DFT results

HSE06 gives interstitial O atom in the vicinity of the a-HfO2/a-In2O3 interface (d = 2.5 Å from interface 1 into a-HfO2, first shell: 2 Hf / 1 O (charge +2), 3 Hf (charge -2)) (remark: one site in one model; a metastable level; this method missed its lab check; includes rebonding) a vertical transition level relative to the a-In2O3 valence band maximum, q = +1 → 0 of 2.37 eV, a structural relaxation energy after vertical charging, q = +1 to q = 0 of 1.74 eV and a ΔQ between the relaxed geometries of charge states +1 and 0 of 18.5 amu^½ Å.